Calculated properties

Q: What does B1WC give for LiVCoAl (F-43m, cubic) ((001) in-plane biaxial strain of +2.4%, no out-of-plane cell relaxation)?
A: The calculated minimum direct energy gap is 1.470 eV, the strain energy is 14.05 meV per atom and the average in-plane stress (tensile positive) is 8.181 GPa.